DFT (LDA) run on intermetallic CoV2 (Fm-3m) finished: density = 6.688 g/cm³, mean distance to the nearest neighbour = 2.349 Å, lattice constant a = 5.426 Å, mean distance from the V site to its 4 nearest neighbours = 2.349 Å
DFT-PBEsol run on intermetallic RhNiCu (I4mm) finished: density of states within about 0.2 eV of the Fermi level = 1.340 states/eV per atom, mean Fermi velocity = 2.637 10⁵ m/s, spin polarisation near the Fermi level = -35.87 %, largest spin moment on one atom = 0.644 μB
DFT-PBEsol run on lanthanum yttrium scandium oxide (La2YScO6) (P3m1) finished: lattice constant a = 3.736 Å, lattice constant c = 11.65 Å, density = 5.988 g/cm³, mean distance to the nearest neighbour = 2.243 Å
PBE+D3(BJ) run on GaAlP2 (P3m1) finished: lowest optical phonon at the zone centre (negative if imaginary) = 86.12 cm⁻¹, mean electronic relative permittivity = 9.190, long-wavelength refractive index (mean over directions) = 3.031
DFT-PBEsol run on hafnium cobalt silicide (HfCoSi) (F-43m), -2.25% biaxial (110) strain at constant perpendicular cell length finished: net moment = 0.24 μB per atom
DFT-PBEsol run on tantalum chromium niobium carbide (Ta2Cr3NbC6) (Pmmm), [010] axis strained by +1.5%, remaining dimensions unchanged (remark: doubtful) finished: density of states within about 0.4 eV of the Fermi level = 0.523 states/eV per atom
DFT-r2SCAN run on silver manganese niobium oxide (AgMn3NbO6) (R-3c) finished: largest spin moment on one atom = 4.500 μB
r²SCAN+rVV10 run on intermetallic Ru3Pt (Pmm2) finished: density of states within about 0.2 eV of the Fermi level = 1.022 states/eV per atom, mean Fermi velocity = 4.081 10⁵ m/s
rev-vdW-DF2 run on PtP2SnSe6 (C2), under uniaxial strain of +0.5% in the [001] direction finished: computed smallest direct gap = 0.747 eV
DFT-PBE run on strontium titanium niobium oxide (Sr2TiNbO6) (P4/mmm) finished: bulk modulus = 171 GPa
MACE-MPA-0 (machine-learned potential) run on ordered PtPdGe0.5Si1.5 (Pm) finished: lowest optical phonon at the zone centre (negative if imaginary) = 51.46 cm⁻¹
DFT-PBE run on calcium hafnium sulfide (CaHfS3) (P3m1) finished: hole mass (harmonic mean over directions) = 0.649 m_e
DFT-PBE run on chromium fluoride (Cr2F5) (C2/c), (001)-layered antiferromagnetic order finished: net moment = 0.00 μB per atom
SevenNet-0 (machine-learned potential) run on corundum V2O3 (R-3c), +1.5% biaxial strain in the (0001) plane, other dimensions held (remark: doubtful: it relaxed to a cell whose proportions differ from the given one's by over 8%) finished: energy relative to the unstrained cell = 5.814 meV/atom, mean in-plane stress, positive in tension = 5.607 GPa
DFT-r2SCAN run on FeCo3 (Pm-3m) finished: bulk modulus = 201 GPa
DFT-PBE run on Li3CuO3 (P42/mnm), -3% biaxial strain in the (001) plane finished: lattice constant a = 8.508 Å, lattice constant c = 3.716 Å, density = 3.268 g/cm³, mean distance to the nearest neighbour = 1.868 Å, shortest distance from Cu to its first shell of neighbours = 1.834 Å, longest distance from Cu to its first shell of neighbours = 1.878 Å [experiment: unstrained Li3CuO3 (Li3AuO3 type, P42/mnm): a = 8.71, c = 3.58 Å (powder, X-ray diffraction), density 3.17 g/cm³ (powder)]